Calculations on the (1 3 0) orthorhombic Ca₂PdO₄ surface (space group Pbam) with r2SCAN yield a specific surface energy of 1.54 J/m^2.
With r2SCAN, we obtain for the (001) surface of Ca3NdCu2Al2O10 (space group P21) a specific surface energy of 1.08 J/m^2.
Calculations on the (0001) trigonal Ba₂MgF₆ surface (space group P3̄m1) with r2SCAN yield a specific surface energy of 0.51 J/m^2.
Calculations on the (0 0 1) orthorhombic EuBe₈As₂P₄ surface (space group Immm) with r2SCAN+rVV10 yield a specific surface energy of 1.04 J/m^2.